monoclinic Sb2S3 [P21/m] | r2SCAN+rVV10 shifted to the HSE06 gap | direct absorption at 589 nm 20 per μm
hexagonal BeS [P63mc], holes | HSE06 + spin-orbit coupling | Seebeck coefficient at 900 K (doping 1e+18 per cm³) 717 μV/K | Seebeck coefficient at 900 K (doping 1e+19 per cm³) 519 μV/K | Seebeck coefficient at 900 K (doping 1e+20 per cm³) 325 μV/K | Seebeck coefficient at 900 K (doping 1e+21 per cm³) 153 μV/K